DFT results

Calculations on rhombohedral LiBeTiF7 (#146) with a learned potential, at 300 K with vibrations, on a structure that the potential relaxed and DFT didn't yield a volume at 300 K with vibrations by a learned potential of 15.35 Å³ per atom. With a learned potential, at 300 K with vibrations, on a structure that the potential relaxed and DFT didn't, we obtain for ZrNbO3N (P21) a volume at 300 K with vibrations by a learned potential of 10.91 Å³ per atom. Calculations on rhombohedral SrYMgZr2N5 (#160) with a learned potential, at 300 K with vibrations, on a structure that the potential relaxed and DFT didn't yield a volume at 300 K with vibrations by a learned potential of 13.37 Å³ per atom.